Computed values

Crystal & System & Method & Remark & Isotropic hyperfine coupling constant A$_{iso}$ of the 27Al nucleus with the most spin density, charge state +1 [MHz] \\
\hline
O vacancy near the amorphous Al$_2$O$_3$/amorphous InGa$_3$Zn$_2$O$_8$ interface & z = 4.0 Å into a-Al$_2$O$_3$ (z = 0 at interface 2), bonding neighbors: 3 Al & hybrid DFT (HSE06) & one site in one model; this method missed its lab check & 421.1 \\